Calculated properties

With r2SCAN, we obtain for Y<sub>3</sub>MgIr<sub>2</sub> in P4/mmm a mean atoms-in-molecules (AIM) basin volume for Y of 16.2 Å³, a mean atoms-in-molecules (AIM) basin volume for Mg of 26.7 Å³ and a mean atoms-in-molecules (AIM) basin volume for Ir of 30.0 Å³.